First-principles data

We ran r2SCAN on Ru2NbHf [P4/mmm, #123] and found that its electric field gradient (EFG) Vzz at hafnium nuclei is 2.36 ×10²¹ V/m², its Hf quadrupolar asymmetry parameter ηQ is 0.00, its magnitude of CQ(Hf) is 192 MHz, its highest Hf NQR frequency is 41.2 MHz, its electric field gradient (EFG) Vzz at niobium nuclei is -0.13 ×10²¹ V/m² and its Nb quadrupolar asymmetry parameter ηQ is 0.00.